Pb2SiGe3 [Cm] by hybrid DFT (HSE06) (remark: doubtful: it includes the strain energy of another functional's geometry) => energy of formation 0.22 eV per atom